{"formula": "NaAg5F6", "sg": "C2/m", "xc": "HSE06", "theoretical lowest direct bandgap [eV]": 1.67, "theoretical Eg (with SOC) [eV]": 1.64}